{"compound": "AlAsNSc", "space_group": "P3m1", "method": "DFT-PBEsol", "average electron effective mass [m0]": 0.85}
{"compound": "AlGaIn2N4", "space_group": "P-42m", "method": "DFT-PBEsol", "average electron effective mass [m0]": 0.11}
{"compound": "BaO8PbW2", "space_group": "I-4", "method": "DFT-PBEsol", "average electron effective mass [m0]": 1.14}
{"compound": "wurtzite BeS", "method": "DFT-r2SCAN", "average electron effective mass [m0]": 0.41}
{"compound": "B3 BeTe", "system": "+1% uniaxial strain along [111], other dimensions held", "method": "PBE+D3(BJ)", "average electron effective mass [m0]": 0.29}
{"compound": "BN", "space_group": "F-43m", "system": "+1% biaxial strain in the (111) plane", "method": "PW91", "average electron effective mass [m0]": 0.39}
{"compound": "3C-SiC", "space_group": "F-43m", "method": "DFT-PBE", "average electron effective mass [m0]": 0.29, "experimental value": "electron mass = 0.31 m_e (zincblende)"}
{"compound": "half-Heusler NiSnTi", "space_group": "F-43m", "system": "at 7.5 GPa", "method": "DFT-r2SCAN", "average electron effective mass [m0]": 0.73, "experimental value": "NiSnTi (half-Heusler, F-43m): electron mass = 1.9 m_e (polycrystal, 1.3e+19 carriers per cm³, 298 K, density-of-states, derived from Seebeck coefficient and carrier density, minor Ti6Sn5 and Sn phases, Seebeck and Hall)"}
{"compound": "AlCaHSi", "space_group": "P3m1", "system": "-1% biaxial strain in the (0001) plane", "method": "revPBE+D3(BJ)", "average electron effective mass [m0]": 0.37}
{"compound": "fluorite-type F2Sr", "system": "+1.5% biaxial strain in the (110) plane, other dimensions held", "method": "DFT-PBEsol", "average electron effective mass [m0]": 0.51}
{"compound": "antifluorite K2Te", "method": "DFT-PBEsol", "average electron effective mass [m0]": 0.29}
{"compound": "B3 AlAs", "method": "revPBE", "average electron effective mass [m0]": 0.32, "experimental value": "electron mass = 0.35 m_e (density-of-states, approximate)"}
{"compound": "CaMg2As2", "space_group": "P-3m1", "method": "DFT-r2SCAN", "average electron effective mass [m0]": 0.39}
{"compound": "zinc-blende InP", "space_group": "F-43m", "system": "at 2 GPa", "method": "PBEsol+D3(BJ)", "average electron effective mass [m0]": 0.07, "experimental value": "InP (F-43m) at ambient pressure: electron mass = 0.077 m_e (at Γ)"}
{"compound": "SrGaSiH", "space_group": "P3m1", "system": "-2% biaxial strain in the (0001) plane", "method": "r2SCAN+D3(BJ)", "average electron effective mass [m0]": 0.31}
{"compound": "InN2Sc", "space_group": "R-3m", "method": "DFT-PBEsol", "average electron effective mass [m0]": 0.69}
{"compound": "C2SiTi", "space_group": "P-4m2", "method": "DFT-PBE", "average electron effective mass [m0]": 0.46}
{"compound": "ClKO3 phase II", "space_group": "R3m", "method": "DFT-PBEsol", "average electron effective mass [m0]": 1.13}
{"compound": "wurtzite OZn", "system": "+1.5% biaxial strain in the (0001) plane", "method": "DFT-PBE", "average electron effective mass [m0]": 0.13, "experimental value": "unstrained OZn (P63mc): electron mass = 0.24 m_e (298 K)"}
{"compound": "Ca3NSb", "space_group": "Pm-3m", "method": "DFT-r2SCAN", "average electron effective mass [m0]": 0.21}
{"compound": "B2PSb", "space_group": "P-4m2", "system": "at 4 GPa", "method": "rSCAN", "average electron effective mass [m0]": 0.31}
{"compound": "PbTiO3", "space_group": "P4mm", "method": "DFT-r2SCAN", "remark": "doubtful", "average electron effective mass [m0]": 0.92}
{"compound": "α-CaF2", "system": "at 8 GPa", "method": "DFT-PBEsol", "average electron effective mass [m0]": 0.55}
{"compound": "cubic BaF2", "system": "+1.5% uniaxial strain along [110]", "method": "DFT-PBEsol", "average electron effective mass [m0]": 0.48}